Calculated properties

When trigonal hafnium sulfide Hf2S in P-3m1 is calculated with r2SCAN+SOC (remark: doubtful: it includes the strain energy of another functional's geometry), the E_form is -1.15 eV atom⁻¹.
We ran RPA@r2SCAN on cubic NbAg3 intermetallic in Fm-3m and found that its E_form is 0.36 eV atom⁻¹.
We ran HSE06 on trigonal niobium indium sulfide Nb6InS8 in P3 and found that its E_form is -1.22 eV atom⁻¹.
When cubic CoPtZn2 intermetallic in Fm-3m is calculated with mBEEF (remark: doubtful: it includes the strain energy of another functional's geometry), the E_form is -0.27 eV atom⁻¹.
When tetragonal Zr3TiPt4Pd8 intermetallic in I4/mmm is calculated with PET-OMAD-S (machine-learned potential), the E_form is -0.89 eV atom⁻¹.
We ran LDA on tetragonal MoNi2Zn intermetallic in P4/mmm (remark: doubtful: it includes the strain energy of another functional's geometry) and found that its E_form is -0.17 eV atom⁻¹.
When monoclinic calcium arsenide CaAs2 in P21/m is calculated with SCAN (remark: doubtful: it includes the strain energy of another functional's geometry), the E_form is -0.84 eV atom⁻¹.
When Sn2Se3 in Pnma is calculated with MS1 (remark: doubtful: it includes the strain energy of another functional's geometry), the E_form is -0.34 eV atom⁻¹.
When rhombohedral strontium iridium sulfide Sr4IrS6 in R-3c is calculated with LDA (remark: doubtful: it includes the strain energy of another functional's geometry), the E_form is -1.86 eV atom⁻¹.
We ran PBEsol on orthorhombic Nb2Co3Ir3 intermetallic in Fmmm and found that its E_form is -0.40 eV atom⁻¹.
We ran HSE06 on V4MnAl in P4/mmm (remark: doubtful: it includes the strain energy of another functional's geometry) and found that its E_form is 0.14 eV atom⁻¹.
We ran r2SCAN on tetragonal IrFe4Ru4 intermetallic in I4/mmm (remark: doubtful) and found that its E_form is 0.12 eV atom⁻¹.
We ran BEEF-vdW on rhombohedral Fe4Co3 intermetallic in R-3m (remark: doubtful: it includes the strain energy of another functional's geometry) and found that its E_form is -0.06 eV atom⁻¹.
We ran SevenNet-l3i5 (machine-learned potential) on rhombohedral Co4Pd intermetallic in R-3m and found that its E_form is 0.03 eV atom⁻¹.
We ran r2SCAN+SOC on tetragonal Ag2CuNTe4 in P-421m and found that its E_form is 0.31 eV atom⁻¹.
We ran r2SCAN+rVV10 on orthorhombic Ti6CoNi2Pd3 intermetallic in Cmmm and found that its E_form is -0.42 eV atom⁻¹.